First-principles data

Crystal & Symmetry & Functional & Debye temperature (elastic) [K] \\
\hline
BeCd2STe2 & I-4m2 & DFT (LDA) & 228.1 \\
RbIBr2 & R-3m & DFT-HSE06 & 71.85 \\
InHgBi$_2$As$_2$ & Pm, #6 & DFT-r2SCAN & 134.9 \\
RaSr2Se3 & P-3m1 & DFT-PBEsol & 223.3 \\
Al$_2$InSe$_2$S$_2$ & Cm, #8 & PET-OMat-S (machine-learned potential) & 309.3 \\
GeSi5 & P2/m & PET-OMAD-S (machine-learned potential) & 497.0 \\
KIBr2 & R-3m & PBEsol+D4 & 95.81 \\
CuYIn & P6$_3$/mmc, #194 & DFT-HSE06 & 299.1 \\